Calculated properties

rhombohedral ordered Ga0.5Al0.5As0.5Sb0.5 (space group R3m), neutral As-on-Sb antisite (As(Sb)) (next to 1 Al and 3 Ga), 32-atom cell, from the pure elements / HSE06 hybrid DFT (remark: doubtful: it includes the strain energy of another functional's geometry) / formation energy -0.51 eV
rhombohedral RbScIn2Cl6 (space group R3), neutral Rb vacancy (V(Rb)), 40-atom cell, from the pure elements / r2SCAN meta-GGA (remark: doubtful: it includes the strain energy of another functional's geometry) / formation energy 3.25 eV
hexagonal YPtPdIn (space group P63mc), neutral Pt vacancy (V(Pt)), 32-atom cell, from the pure elements / HSE06 hybrid DFT (remark: doubtful: it includes the strain energy of another functional's geometry) / formation energy 2.22 eV
tetragonal BaMnIrAs2 (space group I-4m2), neutral Mn-on-Ir antisite (Mn(Ir)), 25-atom cell, from the pure elements / DFT (PBEsol) (remark: not the ground state; doubtful) / formation energy -0.02 eV
orthorhombic Mg2PdO4 (space group Imma), neutral O vacancy (V(O)) (next to 3 Mg and 1 Pd), 56-atom cell, from the pure elements / DFT (PBEsol) / formation energy 3.29 eV
MgHg4SeTe4 (space group Imm2), neutral Se-on-Hg antisite (site 1 of 4), 30-atom cell, from the pure elements / OFR2 (remark: doubtful: it includes the strain energy of another functional's geometry) / formation energy 1.39 eV
rhombohedral MgScAu4Al2 (space group R-3m), neutral Al-on-Au antisite (Al(Au)) (next to 4 Al, 6 Au, 3 Mg and 1 Sc), 32-atom cell, from the pure elements / r2SCAN+rVV10 (remark: doubtful: it includes the strain energy of another functional's geometry) / formation energy 0.70 eV
orthorhombic Fe5Ga3 (space group Cmmm), neutral H at an interstitial site (H(i)), 32-atom cell, Fe-rich / r2SCAN meta-GGA / formation energy 0.48 eV
monoclinic In6P5As (space group Pm), neutral As-on-P antisite (As(P)) (site 3 of 5), 24-atom cell, from the pure elements / DFT-LDA (remark: doubtful: it includes the strain energy of another functional's geometry) / formation energy -0.02 eV
tetragonal W2Ir9Pt (space group P4/mmm), neutral Pt vacancy (V(Pt)), 48-atom cell, from the pure elements / PET-MAD-S 1.6 (machine-learned potential) / formation energy 1.43 eV
La2ZnIn (space group P4/mmm), neutral In vacancy, 32-atom cell, from the pure elements / r2SCAN+D3(BJ) / formation energy 1.77 eV
rhombohedral ZnSb2Te (space group R3m), neutral Zn-on-Te antisite (Zn(Te)), 28-atom cell, from the pure elements / HSE06+D3(BJ) (remark: doubtful: it includes the strain energy of another functional's geometry) / formation energy 3.33 eV